Computed values

WC gives the (110) surface plane of B2 PtAl (10.9 Å thick layer) (remark: doubtful: it includes the strain energy of another functional's geometry) a γ_surf of 1.24 J/m².
DFT (PBEsol) predicts that the (11-20) surface plane of TiV3Al2C2 in P3m1, No. 156 (4.4 Å thick layer) has a γ_surf of 2.88 J/m².
PBE+D3 predicts that CsRb2Sn3I9 in P-3m1, No. 164 (remark: doubtful: it includes the strain energy of another functional's geometry) has a heat of formation of -1.20 eV per atom.
DFT (PBE) gives bcc Ni a maximum atom-resolved spin moment of 0.549 Bohr magnetons. Measurements on Ni (fcc, Fm-3m) find an ordered moment of 0.6 μB (for Ni, 0 K, neutron diffraction).
HSE06@PBE predicts that Ga3P3H2 in R3m, No. 160 has a calculated largest eigenvalue gap in the neighborhood of the Fermi level of 2.247 eV and a calculated occupied-unoccupied gap of 2.247 eV.
DFT (PBEsol) predicts that FeNi3B2 in Fmm2, No. 42 (remark: not the ground state) has a lattice constant a of 4.169 Å, a unit-cell edge length b of 7.030 Å, a length of lattice vector c of 6.993 Å, a mass density of 8.218 g cm⁻³, an average nearest-neighbour interatomic distance of 2.107 Å and a smallest interatomic separation of 2.084 Å.
HSE06 hybrid DFT gives MgO a calculated VBM–CBM gap of 6.48 eV. As measured, it has a band gap of 7.7 eV (approximate).
DFT (PBEsol) gives the (001) surface of ScTaO4 in C2/m (6.5 Å film) a γ_surf of 0.71 J/m².
DFT (PBEsol) predicts that the (010) surface of CrTiHfN3 in Imm2 (6.5 Å film) has a magnetization M of 0.35 μ_B/atom.
DFT (PBEsol) gives the point defect Y_Zr (site 2 of 2) in HfZr3O8 in Pmm2, No. 25 (1 out of 6) (remark: doubtful) a net μ_spin per cell of 0.315 Bohr magnetons and a maximum atom-resolved spin moment of 0.027 Bohr magnetons.
PET-OMat-S (machine-learned potential) predicts that CrFe2 in P-3m1, No. 164 has an average volume per atom of 11.4 Å^3/atom.
DFT-LDA predicts that a freestanding sheet of WCrO6 in P4/n, No. 85 (1L) has an ionization potential of 8.67 eV.